Computed values

At the r2SCAN+rVV10 level, PdTeS (P3m1) shows a reflectivity for light of wavelength 450 nm of 71 %, a reflectivity for light of wavelength 550 nm of 73 %, a reflectivity for light of wavelength 633 nm of 73 % and a reflectivity for light of wavelength 650 nm of 72 %.
At the DFT-r2SCAN level, ScNiRh (Imma) shows a reflectivity for light of wavelength 450 nm of 63 %, a reflectivity for light of wavelength 550 nm of 66 %, a reflectivity for light of wavelength 633 nm of 64 % and a reflectivity for light of wavelength 650 nm of 64 %.
According to DFT-r2SCAN, Sc₃IrGa₂ (P4/mmm) has a reflectivity for light of wavelength 450 nm of 53 %, a reflectivity for light of wavelength 550 nm of 56 %, a reflectivity for light of wavelength 633 nm of 58 % and a reflectivity for light of wavelength 650 nm of 58 %.
According to DFT-r2SCAN, SrAg₄Zn₂ (I4/mmm) has a reflectivity for light of wavelength 450 nm of 70 %, a reflectivity for light of wavelength 550 nm of 74 %, a reflectivity for light of wavelength 633 nm of 75 % and a reflectivity for light of wavelength 650 nm of 76 %.